DFT results

aminated (001) facet of monoclinic HfO2 with bridge sites occupied by NH2 at 3.8 groups/nm² and OH at 3.8 groups/nm², reaction O-H* + MoF6 → O-MoF5* + HF, 1.06 nm² cell, gas at 10 Pa | transition-state theory on rev-vdW-DF2//r²SCAN+rVV10 (remark: not checked against measurements; the slab has a lower form) | Arrhenius activation energy of desorption of the gaseous product (250 °C) 0.55 eV | log10 of the rate constant of desorption of the gaseous product in s⁻¹ (250 °C) 11.1